Calculated properties

r2SCAN+SOC predicts that the (1 1 1) surface of Sc2Rh6B (Fm-3m) (4.6 Å thick film) has a density of states N(E) averaged over approximately EF ± 0.2 eV of 1.024 states/eV per atom.
DFT-PBEsol gives a thin (110)-oriented layer of TaNbVW (about 11 Å thick, with molybdenum in place of the outermost niobium) a density of states N(E) averaged over approximately EF ± 0.2 eV of 1.095 states/eV per atom.
DFT-PBEsol gives the (10-10) surface of YbFe2 (P63/mmc) (8.6 Å thick film) (remark: doubtful) a density of states N(E) averaged over approximately EF ± 0.2 eV of 2.642 states/eV per atom and a near-EF spin polarization of -52.63 %.
hybrid DFT (HSE06) predicts that the (100) surface of BaCuSi (P4/nmm) (10.4 Å film) has a density of states N(E) averaged over approximately EF ± 0.2 eV of 0.300 states/eV per atom.
hybrid DFT (HSE06) predicts that the (100) surface of V6Mo (C2/m) (8.9 Å film) has a density of states N(E) averaged over approximately EF ± 0.2 eV of 0.817 states/eV per atom.
DFT (r2SCAN) gives Mn2Zr2CGe2 (I4/mmm) a density of states N(E) averaged over approximately EF ± 0.2 eV of 0.430 states/eV per atom, a near-EF spin polarization of -8.78 % and a maximum site-projected spin moment of 3.036 μ_B.
DFT (r2SCAN) gives the (100) surface of LaPd2Ga2 (P4/nmm) (8.8 Å film) a density of states N(E) averaged over approximately EF ± 0.2 eV of 0.681 states/eV per atom.
GAM predicts that the (11-20) surface of RuNi2Cu (R3m) (3.8 Å thick film) (remark: doubtful) has a density of states N(E) averaged over approximately EF ± 0.2 eV of 1.437 states/eV per atom.
BEEF-vdW predicts that the (1 1 0) surface of Sr4Cu2Al3 (C2/m) (15.5 Å thick film) has a density of states N(E) averaged over approximately EF ± 0.2 eV of 0.744 states/eV per atom.
DFT-PBEsol predicts that the (1 1 0) surface of Y5IrZn4 (P4/mmm) (4.9 Å thick film) has a density of states N(E) averaged over approximately EF ± 0.2 eV of 1.031 states/eV per atom.
DFT-PBEsol gives the (10-10) surface of Fe3Sn (P63/mmc) (13.9 Å thick film) a density of states N(E) averaged over approximately EF ± 0.2 eV of 0.669 states/eV per atom, a near-EF spin polarization of -12.39 % and a maximum site-projected spin moment of 2.443 μ_B.
DFT (r2SCAN) predicts that the (010) surface of La3Pd3Ge (Imm2) (10.8 Å film) has a density of states N(E) averaged over approximately EF ± 0.2 eV of 0.626 states/eV per atom.
DFT (r2SCAN) predicts that the (1 0 0) surface of Y2RhSi2 (P4/mbm) (6.5 Å thick film) has a density of states N(E) averaged over approximately EF ± 0.2 eV of 0.808 states/eV per atom.
WC predicts that the (1 0 0) surface of V4Pd (Fmmm) (6.1 Å thick film) has a density of states N(E) averaged over approximately EF ± 0.2 eV of 1.100 states/eV per atom, a near-EF spin polarization of 12.25 % and a maximum site-projected spin moment of 1.618 μ_B.
WC predicts that the (010) surface of CaPtGa2 (Cmcm) (10.1 Å film) has a density of states N(E) averaged over approximately EF ± 0.2 eV of 0.483 states/eV per atom.
HSE03 gives the (0 1 0) surface of RhPtGe2 (Pmn21) (5.5 Å thick film) a density of states N(E) averaged over approximately EF ± 0.2 eV of 0.474 states/eV per atom.